Computed values

A neutral vacant Zr site (Va_Zr) (next to 2 Bi, 3 Ga and 10 Zr) in Zr10Ga3Bi3 [P-62m, no. 189] (32 atoms/cell) was studied in HSE03, where its DOS within ~0.4 eV of EF equals 0.525 states/eV per atom.
The (001) surface plane of Ba3SnCl2 [Immm, no. 71] (slab thickness = 13.7 Å) was studied in MS-B86bl (remark: doubtful: it includes the strain energy of another functional's geometry), where its E_surf equals 0.10 J/m^2.
The (11-20) surface plane of Ta3TiC4 [R-3m, no. 166] (slab thickness = 4.7 Å) was studied in optPBE-vdW, where its vacuum work function equals 4.32 eV.
Within LDA, C15 TaCo2 [Fd-3m] is found to have a DOS within ~0.4 eV of EF of 1.518 states/eV per atom, a spin polarisation of the electronic states near the Fermi level of -6.92 % and a highest spin moment of any atom of 0.225 μB.
Within PBEsol, the (100) surface plane of La2YSb2 [P4/mbm, no. 127] (slab thickness = 12.5 Å) is found to have an E_surf of 1.27 J/m^2.
A (0001) thin film of Fe2Co2Ge (thickness ≈ 12 Å, indices referred to the ordered cell) was studied in HSE06, where its vacuum work function equals 3.77 eV.
A free-standing 2D crystal of Pt2Se3Te [P21/m, no. 11] (layer count 2) was studied in MS-B86bl, where its DOS within ~0.2 eV of EF equals 0.235 states/eV per atom.
A neutral In-on-Au antisite defect (In_Au) (12-fold site) in Au8CuIn2 [Immm, no. 71] (33 atoms/cell) was studied in r²SCAN, where its DOS within ~0.4 eV of EF equals 0.306 states/eV per atom.
Within SevenNet-l3i5 (machine-learned potential), a neutral vacant Ti site (Va_Ti) in Mg6YTi [P4/mmm, no. 123] (32-atom simulation cell, with respect to the elemental phases) is found to have a formation energy E_f of 0.42 eV.
Within r2SCAN+SOC, Zr replacing Hf (Zr_Hf) (site 1 of 2) in Hf4NbC5 [C2/m, no. 12] (on 1 of 12 sublattice sites) is found to have a DOS within ~0.4 eV of EF of 0.199 states/eV per atom.
Within HISS, the (110) surface plane of Pt8Ga [I4/mmm, no. 139] (slab thickness = 11.7 Å) (remark: doubtful: it includes the strain energy of another functional's geometry) is found to have an E_surf of 2.04 J/m^2.
FePt3Cu2 [Cmmm] was studied in PBEsol, where its ΔEf equals -0.17 eV/atom.
Within B3LYP, Sb substituting for Se in HgAl2SeTe3 [P1] (1 in 5) is found to have a calculated largest spacing between adjacent energy levels near the Fermi level of 1.387 eV, a calculated electronic gap between occupied and empty levels of 1.387 eV, a total magnetization of the cell of 1 μB and a highest spin moment of any atom of 0.453 μB.
The (001) surface plane of AuSnSb [P213, no. 198] (slab thickness = 10.0 Å) was studied in WC, where its vacuum work function equals 4.37 eV.
InGa3Al2N6 [C2, no. 5] was studied in HISS+SOC, where its calculated energy gap equals 3.93 eV.
The (111) surface plane of Mg2Rh6C [Fm-3m, no. 225] (slab thickness = 13.6 Å) was studied in r²SCAN, where its vacuum work function equals 4.68 eV.